Calculated properties

DFT (PBEsol) gives Co substituting for Cu in wurtzite-stannite Cu2ZnGeS4 (Pmn21) (12.5% Co) a total magnetic moment per cell of 2 μB and a largest on-site spin moment of 1.553 μB.
DFT (PBEsol) predicts that the Y(Sr) defect in BaSrTiS₄ (No. 11) (substituted fraction x = 1/4) (remark: doubtful: the moment doesn't fit the electron count, so bands are partly filled on this k-mesh) has a total magnetic moment per cell of 0.849 μB and a largest on-site spin moment of 0.212 μB.
TASK gives the Bi(Si) defect (site 2 of 5) in triclinic CaSi₂O₅ (substituted fraction x = 1/8) a total magnetic moment per cell of 1 μB and a largest on-site spin moment of 0.202 μB.
DFT (PBEsol) gives the N(O) defect (next to 3 Lu) in Y₂LuScO₆ (No. 187) (substituted fraction x = 1/18) a total magnetic moment per cell of 1 μB and a largest on-site spin moment of 0.519 μB.
DFT (PBEsol) gives the Hg(In) defect (site 2 of 3) in Y₂FeIn₈ (No. 65) (substituted fraction x = 1/24) (remark: doubtful: the cells may be in different spin or electronic states, so their differences needn't come from the stated change) a total magnetic moment per cell of 0.920 μB.
rMS-RPBEl predicts that the Ge(O) defect (site 2 of 2) in ramsdellite-type titanium dioxide (substituted fraction x = 1/16) has a total magnetic moment per cell of 2 μB and a largest on-site spin moment of 0.410 μB.
DFT (PBEsol) gives the Te(Br) defect (next to 1 Fe) in Cs₃FeBr₅ (No. 140) (substituted fraction x = 1/20) a total magnetic moment per cell of 17 μB and a largest on-site spin moment of 3.455 μB.
PBEsol+D3 predicts that Lu substituting for Sn in Sr2SnO4 (P42/ncm) (1 in 4) has a total magnetic moment per cell of 0.999 μB and a largest on-site spin moment of 0.208 μB.